Calculated properties

Crystal & Space group & Case & Method & Remark & Result & experiment \\
\hline
PdCu$_6$ & #166 & Pt dopant on a Cu site (Pt$_{Cu}$) (site 3 of 3), 1 in 24 & rMS-RPBEl & - & mean density of states in a window of roughly ±0.4 eV centred on E$_F$ 0.325 states/eV per atom & - \\
USb$_2$ & #129 & neutral U self-interstitial (U$_{i}$), 24-atom cell & BEEF-vdW & - & mean density of states in a window of roughly ±0.4 eV centred on E$_F$ 1.767 states/eV per atom; spin polarisation near the Fermi level 32.30 %; total spin magnetic moment of the cell 5.024 Bohr magnetons; maximum local spin moment 2.084 Bohr magnetons & - \\
YAuGa$_6$ & #123 & neutral Au monovacancy (V$_{Au}$), 32-atom cell & r2SCAN meta-GGA & - & mean density of states in a window of roughly ±0.4 eV centred on E$_F$ 0.267 states/eV per atom & - \\
Ca$_2$PtAl$_3$ & #194 & neutral Ca monovacancy (V$_{Ca}$), 36-atom cell & r2SCAN meta-GGA & - & mean density of states in a window of roughly ±0.4 eV centred on E$_F$ 0.367 states/eV per atom & - \\
BaRhPt$_2$Ga$_4$ & #166 & Cu dopant on a Rh site (Cu$_{Rh}$), 1 in 4 & BEEF-vdW & - & mean density of states in a window of roughly ±0.4 eV centred on E$_F$ 0.410 states/eV per atom & - \\
Fe2P-type Pd$_2$Si & - & - & optB88-vdW & - & mean density of states in a window of roughly ±0.4 eV centred on E$_F$ 0.229 states/eV per atom & - \\
rock-salt TaC & Fm-3m & Al substituting for Ta, 3.7% Al & r2SCAN+SOC & - & mean density of states in a window of roughly ±0.4 eV centred on E$_F$ 0.285 states/eV per atom & - \\
VPd$_6$Sb & #123 & - & BEEF-vdW & - & mean density of states in a window of roughly ±0.4 eV centred on E$_F$ 0.803 states/eV per atom; spin polarisation near the Fermi level 46.90 %; maximum local spin moment 1.580 Bohr magnetons & - \\
Ti2WMoSe8 & Imm2 & Cl substituting for Se (site 3 of 4), 1 in 16 & r2SCAN meta-GGA & - & mean density of states in a window of roughly ±0.4 eV centred on E$_F$ 0.344 states/eV per atom & - \\
MgPt$_2$Ga & #194 & neutral Pt monovacancy (V$_{Pt}$), 32-atom cell & HSE06 hybrid DFT & - & mean density of states in a window of roughly ±0.4 eV centred on E$_F$ 0.304 states/eV per atom & - \\
super-Cmcm InSb & - & Se dopant on a Sb site (Se$_{Sb}$) (6-fold site), 1 in 12 & HSE06 hybrid DFT & doubtful & mean density of states in a window of roughly ±0.4 eV centred on E$_F$ 0.301 states/eV per atom & - \\
NbW$_6$CN$_6$ & #156 & As dopant on a N site (As$_{N}$) (site 4 of 6), 4.17% As & HSE06 hybrid DFT & doubtful: the cells may differ in a second way, such as a distortion that only some of them made, so their differences needn't come from the stated change & mean density of states in a window of roughly ±0.4 eV centred on E$_F$ 0.296 states/eV per atom & - \\
FeCo$_2$NiSe$_6$ & #146 & neutral Ni antisite on the Co site (Ni$_{Co}$) (site 1 of 2), 30-atom cell & HSE06 hybrid DFT & - & mean density of states in a window of roughly ±0.4 eV centred on E$_F$ 0.282 states/eV per atom & - \\
Sc$_6$NiPt$_3$Cu$_6$ & #174 & - & r2SCAN meta-GGA & - & mean density of states in a window of roughly ±0.4 eV centred on E$_F$ 0.650 states/eV per atom; alloy formation enthalpy from the P-62m parent compounds Sc$_3$Ni$_2$Cu$_3$ and Sc$_3$Pt$_2$Cu$_3$ 4.412 meV atom⁻¹ & - \\
RhAl$_5$ & #140 & neutral Al monovacancy (V$_{Al}$) (9-fold site), 48-atom cell & DFT-LDA & - & mean density of states in a window of roughly ±0.4 eV centred on E$_F$ 0.341 states/eV per atom & - \\
Fe$_5$Ge$_3$ & #193 & - & optB86b-vdW & - & mean density of states in a window of roughly ±0.4 eV centred on E$_F$ 0.974 states/eV per atom; spin polarisation near the Fermi level -58.71 %; maximum local spin moment 2.302 Bohr magnetons & Fe5Ge3 (B8_2, P63/mmc): ordered moment 1.9 μB (for Fe, 0 K, 2d site) \\
Sn5Ge4Si3 & Cm & Bi substituting for Sn (next to 1 Ge and 3 Sn), 1 in 15 & r2SCAN+rVV10+SOC & - & mean density of states in a window of roughly ±0.4 eV centred on E$_F$ 0.205 states/eV per atom & - \\
Sc2AlN & P63/mmc & C substituting for N, 12.5% C & MS-PBEl & - & mean density of states in a window of roughly ±0.4 eV centred on E$_F$ 0.485 states/eV per atom & - \\
FeGa$_4$Al & #140 & - & TASK & - & mean density of states in a window of roughly ±0.4 eV centred on E$_F$ 0.353 states/eV per atom; spin polarisation near the Fermi level -41.18 %; maximum local spin moment 1.858 Bohr magnetons & - \\
HfTaFe$_4$ & #216 & Nb dopant on a Ta site (Nb$_{Ta}$), 25% Nb & MS-PBEl & - & mean density of states in a window of roughly ±0.4 eV centred on E$_F$ 0.768 states/eV per atom; spin polarisation near the Fermi level -21.78 %; total spin magnetic moment of the cell 26.45 Bohr magnetons; maximum local spin moment 1.995 Bohr magnetons & - \\
Ti3Ag2 & I4/mmm & - & mBEEF & - & mean density of states in a window of roughly ±0.4 eV centred on E$_F$ 1.058 states/eV per atom & - \\
C15 NbCo$_2$ & #227 & Ag dopant on a Co site (Ag$_{Co}$), 1 in 16 & HSE06 hybrid DFT & - & mean density of states in a window of roughly ±0.4 eV centred on E$_F$ 0.826 states/eV per atom & - \\
TaIr & #51 & Nb dopant on a Ta site (Nb$_{Ta}$) (site 2 of 2), 8.33% Nb & r2SCAN meta-GGA & - & mean density of states in a window of roughly ±0.4 eV centred on E$_F$ 0.731 states/eV per atom & - \\
YScRhPt & P4mm & neutral Pt-on-Rh antisite, 32-atom cell & r2SCAN meta-GGA & - & mean density of states in a window of roughly ±0.4 eV centred on E$_F$ 0.532 states/eV per atom & - \\
Sr$_2$RuGa$_6$ & #147 & - & r2SCAN meta-GGA & - & mean density of states in a window of roughly ±0.4 eV centred on E$_F$ 0.407 states/eV per atom & - \\
Ta$_2$NbWC$_2$ & #156 & neutral Nb antisite on the W site (Nb$_{W}$), 24-atom cell & HSE06 hybrid DFT & - & mean density of states in a window of roughly ±0.4 eV centred on E$_F$ 0.271 states/eV per atom & - \\
W2VSnS8 & Cm & - & DFT-LDA & - & mean density of states in a window of roughly ±0.4 eV centred on E$_F$ 0.470 states/eV per atom & - \\
FeAlGe & #107 & - & DFT-LDA & - & mean density of states in a window of roughly ±0.4 eV centred on E$_F$ 0.390 states/eV per atom; spin polarisation near the Fermi level 3.69 %; maximum local spin moment 1.089 Bohr magnetons & - \\
Ag$_3$Pt$_2$Cu$_3$ & #12 & - & BEEF-vdW & - & mean density of states in a window of roughly ±0.4 eV centred on E$_F$ 0.357 states/eV per atom; alloy formation enthalpy from the R-3m parent compounds Pt$_5$Cu$_3$ and Ag$_5$Cu$_3$ 15.52 meV atom⁻¹ & - \\
La$_3$RhAl$_3$Ge$_2$ & #157 & neutral La monovacancy (V$_{La}$), 27-atom cell & vdW-DF2 & - & mean density of states in a window of roughly ±0.4 eV centred on E$_F$ 0.448 states/eV per atom & - \\
Al$_3$N$_2$As & #156 & neutral Al monovacancy (V$_{Al}$) (site 6 of 6), 36-atom cell & mBEEF & - & mean density of states in a window of roughly ±0.4 eV centred on E$_F$ 0.105 states/eV per atom & - \\
TaNbSi$_3$C$_5$ & #156 & - & OFR2 & - & mean density of states in a window of roughly ±0.4 eV centred on E$_F$ 0.327 states/eV per atom & - \\